Simulation summary

r2SCAN+rVV10 predicts that YOF (0001) covered by LaAsTe (001) has a work of separation of 0.536 J/m², a shortest distance across of 2.38 Å and an interface dipole of 0.961 eV.
r2SCAN+rVV10 predicts that Fm-3m Xe(110) on C2/m SrBi2O4(100) has a work of separation of 0.156 J/m², a shortest distance across of 3.69 Å and an interface dipole of -0.0336 eV.
r2SCAN+rVV10 gives SrCaSn (001) covered by TiAl (101) (remark: this method failed a lab check: work of separation) a work of separation of 1.56 J/m².
r2SCAN+rVV10 gives BaBr2 (001) covered by Bi4Se3 (0001) (remark: this method failed a lab check: work of separation) a work of separation of 0.253 J/m².
r2SCAN+rVV10 gives Ba2CaWO6 (110) covered by CsF (100) a work of separation of 1.35 J/m², a shortest distance across of 2.15 Å and an interface dipole of -1.32 eV.
r2SCAN+rVV10 gives Pnma CaMnO3(010) on C2/c BiVO4(010) a work of separation of 1.84 J/m², a shortest distance across of 1.94 Å and an interface dipole of 0.228 eV.
r2SCAN+rVV10 gives La2Pd2O5 (110) covered by Pt (111) (remark: this method failed a lab check: work of separation) a work of separation of 1.89 J/m².
r2SCAN+rVV10 predicts that Fm-3m NaI(110) on P63/mmc MoSe2(0001) has a work of separation of 0.221 J/m², a shortest distance across of 3.45 Å and an interface dipole of 0.0562 eV.
r2SCAN+rVV10 gives GaAs (110) covered by TiS3 (001) a work of separation of 0.254 J/m², a shortest distance across of 3.37 Å and an interface dipole of 0.0454 eV.
r2SCAN+rVV10 predicts that CaF2 (111) covered by Cu (111) (remark: this method failed a lab check: work of separation) has a work of separation of 0.435 J/m².
r2SCAN+rVV10 predicts that Ge (111) covered by NaH (100), coincidence cell 3 has a work of separation of 0.923 J/m², a shortest distance across of 1.61 Å and an interface dipole of -2.71 eV.
r2SCAN+rVV10 gives Sr3P4 (010) covered by AlP (110) a work of separation of 0.911 J/m², a shortest distance across of 2.42 Å and an interface dipole of 1.50 eV.
r2SCAN+rVV10 gives Ca (100) covered by Pt (100) a work of separation of 3.79 J/m², a shortest distance across of 2.87 Å and a contact potential of 2.95 eV.
r2SCAN+rVV10 gives RbTmO2 (10-14) covered by KErTe2 (0001) a work of separation of 0.464 J/m², a shortest distance across of 2.55 Å and an interface dipole of -0.687 eV.
r2SCAN+rVV10 predicts that CsPbCl3 (110) covered by Nb3B4 (001) (remark: this method failed a lab check: work of separation) has a work of separation of 1.72 J/m².
r2SCAN+rVV10 gives LaMg (111) covered by Ti2AlC (0001) a work of separation of 2.45 J/m², a shortest distance across of 2.49 Å and a contact potential of 2.30 eV.
r2SCAN+rVV10 gives FeNi (001) covered by Li (100) a work of separation of 2.28 J/m², a shortest distance across of 2.54 Å and a contact potential of -1.54 eV.
r2SCAN+rVV10 predicts that P63/mmc TaS2(0001) on Pm-3m ScF3(110) (remark: this method failed a lab check: work of separation) has a work of separation of 0.132 J/m².
r2SCAN+rVV10 predicts that Au (110) covered by Cr3C2 (001) has a work of separation of 3.28 J/m², a shortest distance across of 2.65 Å and a contact potential of -0.510 eV.
r2SCAN+rVV10 predicts that ZnGeN2 (010) covered by Y3Ge4 (001) (remark: this method failed a lab check: work of separation) has a work of separation of 2.16 J/m².
r2SCAN+rVV10 predicts that AlGa3N4 (010) [wurtzite (11-20)] covered by Al (110) (remark: this method failed a lab check: work of separation) has a work of separation of 1.90 J/m².
r2SCAN+rVV10 gives Ta2O5 (100) covered by BaSb2O6 (10-11) a work of separation of 1.26 J/m², a shortest distance across of 2.01 Å and an interface dipole of -0.897 eV.
r2SCAN+rVV10 predicts that tetragonal BaTiO3 (100) covered by TiTc (110) (remark: this method failed a lab check: work of separation) has a work of separation of 2.54 J/m².
r2SCAN+rVV10 gives Gd2O3 (110) covered by BeSe (110) a work of separation of 1.96 J/m², a shortest distance across of 1.52 Å and an interface dipole of 3.06 eV.
r2SCAN+rVV10 gives NbPd3 (112) covered by In (101), coincidence cell 3 a work of separation of 2.54 J/m², a shortest distance across of 2.59 Å and a contact potential of -1.00 eV.
r2SCAN+rVV10 predicts that Rh (111) covered by Al (111) has a work of separation of 4.75 J/m², a shortest distance across of 2.33 Å and a contact potential of -1.14 eV.
r2SCAN+rVV10 gives MgTe2O5 (010) covered by Pd (110) (remark: this method failed a lab check: work of separation) a work of separation of 1.13 J/m².
r2SCAN+rVV10 predicts that LiC (011) covered by HfSiS (001) (remark: this method failed a lab check: work of separation) has a work of separation of 0.472 J/m².
r2SCAN+rVV10 predicts that C2221 Y3TaO7(010) on F-43m BN(110) has a work of separation of 1.21 J/m², a shortest distance across of 1.40 Å and an interface dipole of -0.620 eV.
r2SCAN+rVV10 predicts that cubic ZnS (100) covered by ZnAl2Te4 (100) has a work of separation of 0.982 J/m², a shortest distance across of 2.23 Å and an interface dipole of -0.645 eV.
r2SCAN+rVV10 gives InTe (100) covered by LaSe (100) a work of separation of 1.60 J/m², a shortest distance across of 3.35 Å and a contact potential of -2.15 eV.
r2SCAN+rVV10 predicts that MgIn2S4 (100) covered by TiO2 (112) [I41/amd] has a work of separation of 0.875 J/m², a shortest distance across of 1.97 Å and an interface dipole of 0.00478 eV.